Simulation summary

crystal; case; method; remark; initial-state energy on the reaction path, measured from the bare neutral site and isolated H2 [eV]
V_O near the a-SiO2/β-Ga2O3(-201) interface; 1.7 Å into the β-Ga2O3 from interface 1, total charge 0, reaction: the O vacancy + H2 → 2 H on its cations; RPBE; "one path at one site in one model; the start was held apart, and is no minimum; not checked against measurements"; 1.66
vacant O site near the interface of orthorhombic-phase HfO2(100) on amorphous SiO2; 3.0 Å into the orthorhombic HfO2 from interface 1, total charge 0, reaction: among the atoms of the O vacancy + H2, a step that breaks Hf-H and forms Hf-H and Hf-H; r2SCAN+rVV10; "one path at one site in one model; the start was held apart, and is no minimum; not checked against measurements"; -0.65